DFT results

Compound; Case; Method; Remark; ω_harm [cm-1]
α-cristobalite SiO2(101) surface with 4.9 single silanol groups per nm²; band of the O-H stretch of hydrogen-bonded OH bonded to Si (one mode per cell) at the reacting site before the step O-Ru(C5H5)* + H2O + H2O → O-Ru(OH)* + CpH + H2O (earlier: RuCp2 binds at O-H and loses Cp as CpH), simulation cell of 1.6 nm²; rev-vdW-DF2; such values missed their lab check in r2SCAN+rVV10; 3370